## η2-CuAl(001) (Al/Cu-terminated, axes b < c < a) with an adlayer of F atoms, 1.23 nm² cell
optB88-vdW//rev-vdW-DF2 results
remark: not checked against measurements; the surface itself rearranges; may be far too high, as forms that rebuild the surface were set aside
average formation energy per adsorbate at a coverage of 8.1 nm⁻², relative to gas-phase F$_{2}$: -4.48 eV

## Cl* adlayer on Al/Cu-terminated θ-CuAl$_{2}$(101), 1.41 nm² cell
r2SCAN+rVV10//rev-vdW-DF2 results
remark: not checked against measurements; the surface itself rearranges
average formation energy per adsorbate at a coverage of 7.1 nm⁻², relative to gas-phase Cl$_{2}$: -2.46 eV
average formation energy per adsorbate at a coverage of 8.5 nm⁻², relative to gas-phase Cl$_{2}$: -2.37 eV
average formation energy per adsorbate at a coverage of 9.9 nm⁻², relative to gas-phase Cl$_{2}$: -2.31 eV

## Cp adlayer on Al-terminated NiAl(100), 1.0 nm² cell
r2SCAN+rVV10//rev-vdW-DF2 results
remark: not checked against measurements
average formation energy per adsorbed species at 1.0 per square nanometre, relative to CH$_{4}$ and H$_{2}$ in the gas phase: 4.34 eV
average formation energy per adsorbed species at 2.0 per square nanometre, relative to CH$_{4}$ and H$_{2}$ in the gas phase: 4.38 eV
average formation energy per adsorbed species at 3.0 per square nanometre, relative to CH$_{4}$ and H$_{2}$ in the gas phase: 4.42 eV
average formation energy per adsorbed species at 4.0 per square nanometre, relative to CH$_{4}$ and H$_{2}$ in the gas phase: 5.10 eV

## Al(CH$_{3}$)-covered Ir(100), 1.19 nm² cell
rev-vdW-DF2 results
remark: not checked against measurements; a forced packing, past saturation
average formation energy per adsorbate with respect to solid Al, CH$_{4}$ gas and H$_{2}$ gas, 10.9 adsorbates/nm²: -1.51 eV
average formation energy per adsorbate with respect to solid Al, CH$_{4}$ gas and H$_{2}$ gas, 11.8 adsorbates/nm²: -1.18 eV
average formation energy per adsorbate with respect to solid Al, CH$_{4}$ gas and H$_{2}$ gas, 13.4 adsorbates/nm²: -0.48 eV